Computed values

Mn2Th3N6 (I4/mmm) was studied in r2SCAN, where its energy of formation equals -1.48 eV/atom.
Fe2NaF6 (P2) was studied in r2SCAN+U, where its energy of formation equals -2.66 eV/atom.
U3BaTe5 (Cmcm) was studied in PBE, where its energy of formation equals -0.83 eV/atom.
CuCsTe4 (P21/c) was studied in r2SCAN+rVV10, where its energy of formation equals -0.42 eV/atom.
Within r2SCAN+rVV10, SrAs (P-62m) is found to have an energy of formation of -1.30 eV/atom.
NbTlF6 (R-3) was studied in r2SCAN, where its energy of formation equals -3.10 eV/atom.
Within r2SCAN+U+rVV10, Ba4FeCrO4(CO3)2 (P1) is found to have an energy of formation of -2.44 eV/atom.
Within r2SCAN, Au3Cs4F13 (I-4m2) is found to have an energy of formation of -2.01 eV/atom.
VNiTe2 (Pmna) was studied in r2SCAN+rVV10, where its energy of formation equals -0.41 eV/atom.
Within PBE, Ce3B14 (Cmmm) is found to have an energy of formation of -0.47 eV/atom.
Within r2SCANh, K3LiN4O12 (R3) is found to have an energy of formation of -1.00 eV/atom.
Cs2CrI4Br (P4/mmm) was studied in r2SCAN+U, where its energy of formation equals -1.19 eV/atom.